Formula	Theory	Gibbs free energy of reaction at 298 K and 1 bar [kJ/mol]	Gibbs free energy of reaction at 500 K and 1 bar [kJ/mol]	Gibbs free energy of reaction at 700 K and 1 bar [kJ/mol]
the gas-phase reaction AlMeCl2 + HF → AlMeFCl + HCl	ωB97M-V//PBE0-D3(BJ)	-25	-25	-26